Compound, System, Method, Remark, Result
interstitial H in the near-interface region of the Al2SiO5/GaN(0001) system, "defect 1.8 Å deep in GaN from interface 1, gallium face (0001) in contact with Al2SiO5, attached to 1 N when its charge is +1 and 1 Ga when it is -1", HISS, "one site in one model; a metastable level in HSE06; the H stays a proton, with its electrons on the stack's own atoms; its depth differs with its charge; the same calculation in HSE06 missed its lab check", 0/-1 trap level above the GaN valence band edge 2.50 eV
amorphous gallium-zinc oxide (1:1 Ga:Zn), "Zn atom (bonded to 4 O at 1.95 to 2.05 Å) (the lower in coupling of 2 such), no defects, quench #5", r2SCAN, such values missed their lab check; a learned potential made the glass, electric quadrupole interaction constant C_Q(⁶⁷Zn) 14.1 MHz; asymmetry parameter of the nuclear quadrupole interaction 0.17
amorphous LaAlO3, "reaction La-O + CH3OH → La-OCH3 + H-O of one molecule with one La-O bond, at one 2.64 Å bond picked as typical, with the attacked La bonded to 7 O, and the leaving O to 2 Al and 1 La at angles of 92° and 113° to the bond", PBE0-D3(BJ) on r²SCAN+rVV10 geometries, a learned potential made the glass, calculated electronic gap of the cell at k = 0 before the gas molecule enters 5.87 eV; calculated zone-center band gap of the supercell with the intact molecule next to the reaction site 5.95 eV
bare β-Si3N4 (0001) surface, "surface Si atom (bonded to 3 N, and to C of the adsorbate; 0.2 Å below the adsorbate-free surface's top heavy atom) beside reacted Ta(NMe2)5 (split into C8H23N4Ta (on N and Si), H (on N) and C2H6N (on Si)), 0.67 nm⁻² coverage", r²SCAN ΔSCF on r²SCAN+rVV10 geometries, "its lab check passed, but had no case like this; the surface is metastable, as it has a lower form; other products may be lower", "Si 2p3/2 binding energy (referenced to the vacuum level of the adsorbate-free surface, calibrated to one measured line) 106.23 eV; Si 2p3/2 binding energy shift relative to the substrate peak -0.58 eV; Si 2p3/2 core-level shift excluding final-state screening, relative to the same line of the substrate -0.51 eV; Si 2p3/2 final-state shift vs. the substrate line -0.07 eV"